Crystal & Symmetry & System & Functional & Remark & Result \\
\hline
Sb$_2$SeO$_6$ & Ccce, orthorhombic & - & MACE-MPA-0 (machine-learned potential) & - & volume 14 Å³/atom \\
PdNb2Se6 & C2/m & +1.5% biaxial strain in the (100) plane & LDA & - & density of states within about 0.2 eV of the Fermi level 0.563 states/eV per atom \\
Co$_2$Pd$_3$ & C2/m, monoclinic & - & MACE-MPA-0 (machine-learned potential) & - & bulk modulus 174 GPa \\
TeSe & P6$_3$/mmc, hexagonal & - & HSE06 & doubtful: it includes the strain energy of another functional's geometry & formation energy 0.4 eV/atom \\
Cu7Cd & Fm-3m & -0.75% uniaxial strain along [001] & PET-OMat-S (machine-learned potential) & - & energy relative to the unstrained cell 0.108 meV/atom; uniaxial stress, positive in tension -0.374 GPa \\
PbSrHf$_2$O$_6$ & P4/mmm, tetragonal & at 6 gigapascals & PBEsol0 & - & computed band gap 5.3 eV \\
MgGaB$_4$ & P6/mmm, hexagonal & - & r²SCAN+D3(BJ) & doubtful: it includes the strain energy of another functional's geometry & formation energy 0.1 eV/atom \\
PtTl2F6 & P-3m1 & - & PET-MAD-S 1.6 (machine-learned potential) & - & lowest optical phonon at the zone centre (negative if imaginary) 39.97 cm⁻¹ \\
Sr$_3$PbTi$_2$O$_9$ & P$\bar{3}$m1, trigonal & - & r2SCAN & doubtful & hole mass (harmonic mean over directions) 1.165 m_e \\
Pb$_5$CdSeTe$_5$ & P3m1, trigonal & biaxially strained by -0.8% in the (0001) plane & GLLB-SC & - & computed smallest direct gap 1.387 eV \\
ReWTe$_4$ & P$\bar{3}$m1, trigonal & - & r²SCAN+SOC & - & density of states within about 0.4 eV of the Fermi level 0.325 states/eV per atom; largest spin moment on one atom 0.955 μB; largest orbital moment on one atom, in size 0.066 μB \\
mercury telluride & P6$_3$/mmc, hexagonal & at 0.5 gigapascals & WC & - & density of states within about 0.2 eV of the Fermi level 0.522 states/eV per atom \\
SbSe$_2$ & C2/m, monoclinic & biaxially strained by +1% in the (001) plane & rVV10 & - & hole mass (harmonic mean over directions) 0.196 m_e; energy relative to the unstrained cell 1.432 meV/atom; mean in-plane stress, positive in tension 0.827 GPa \\
HfTi2C4 & Immm & - & BLYP & doubtful: it includes the strain energy of another functional's geometry & formation energy -0.1 eV/atom \\
Be$_3$Hg$_5$S$_7$Se & P3m1, trigonal & - & HSE06 & doubtful: it includes the strain energy of another functional's geometry & formation energy -0.4 eV/atom \\
SrPdBr$_6$ & R$\bar{3}$, rhombohedral & uniaxially strained by +2% along [1$\bar{1}$00] & HSE06 & - & lattice constant c 18.79 Å; density 4.451 g/cm³; mean distance to the nearest neighbour 2.555 Å; shortest distance from Br to its first shell of neighbours 2.471 Å; longest distance from Br to its first shell of neighbours 2.473 Å \\